First-principles data

[GGA-PBEsol] WMo2 (P-3m1), -1.2% uniaxial strain along [0001] (remark: without LO-TO splitting): highest Γ-point phonon frequency = 240 cm-1
[GGA-PBE] AlB2N3 (Cm), +2% uniaxial strain along [001] (remark: without LO-TO splitting): highest Γ-point phonon frequency = 1272 cm-1
[GGA-PBEsol] CdHgTe2 (P3m1) (remark: without LO-TO splitting): highest Γ-point phonon frequency = 143 cm-1
[MACE-MPA-0 (machine-learned potential)] CoAuTl2Al2 (R-3m) (remark: without LO-TO splitting): highest Γ-point phonon frequency = 333 cm-1
[CHGNet 0.3.0+D3(BJ) (machine-learned potential)] HfSnO4 (Cmmm), +2.4% biaxial strain in the (001) plane (remark: without LO-TO splitting): highest Γ-point phonon frequency = 669 cm-1
[LDA] GaBP2 (P3m1), -1% biaxial strain in the (0001) plane (remark: without LO-TO splitting): highest Γ-point phonon frequency = 725 cm-1
[GGA-PBE] GeSiO4 (Cmmm) (remark: without LO-TO splitting): highest Γ-point phonon frequency = 846 cm-1
[rVV10] TiSSe (P3m1), on the lattice of HfSSe (remark: without LO-TO splitting): highest Γ-point phonon frequency = 282 cm-1
[PET-OMat-S (machine-learned potential)] Fe3Zn (Pm-3m) (remark: without LO-TO splitting): highest Γ-point phonon frequency = 277 cm-1
[PET-OMAD-S+D3(BJ) (machine-learned potential)] TiSn3S4Se4 (P3m1) (remark: without LO-TO splitting): highest Γ-point phonon frequency = 346 cm-1
[GGA-PBEsol] AlGaB2N4 (Amm2), +2% uniaxial strain along [001], other dimensions held (remark: without LO-TO splitting): highest Γ-point phonon frequency = 924 cm-1
[r²SCAN+rVV10] In3GaSe2S2 (P3m1), -3% biaxial strain in the (0001) plane (remark: without LO-TO splitting): highest Γ-point phonon frequency = 313 cm-1
[GGA-PBEsol] hcp Ir (P63/mmc) (remark: without LO-TO splitting): highest Γ-point phonon frequency = 205 cm-1
[PBE+D3(BJ)] YI3 (P-31m), on the lattice of BiI3 (remark: without LO-TO splitting): highest Γ-point phonon frequency = 187 cm-1
[GGA-PBE] Ba2GaTaO6 (P4/mmm), +2.4% biaxial strain in the (100) plane (remark: without LO-TO splitting): highest Γ-point phonon frequency = 647 cm-1
[r²SCAN] MgCuSn (F-43m) (remark: without LO-TO splitting): highest Γ-point phonon frequency = 229 cm-1